* tetragonal MgB₂GeN₄ (I4̄2m), under 4 GPa pressure: PBEsol low-frequency dielectric constant 10.8
* GaVO4 (I-4): PBEsol low-frequency dielectric constant 5.6
* Li3MoO3F3 (R3), -1% biaxial strain in the (0001) plane: PBEsol low-frequency dielectric constant 10.0
* rhombohedral Cs₃InCl₆ (R3̄): BLYP low-frequency dielectric constant 7.3
* tetragonal RbScO₂ (I4̄2d), under 3 GPa pressure: r2SCAN low-frequency dielectric constant 7.9
* monoclinic Y₃CuO₆ (P2/m): PBEsol (remark: doubtful) low-frequency dielectric constant 18.6
* BeCd2Zn2Te5 (Imm2): PBEsol (remark: doubtful) low-frequency dielectric constant 11.3
* tetragonal Ba₂HfO₄ (I4/mmm): r2SCAN low-frequency dielectric constant 29.0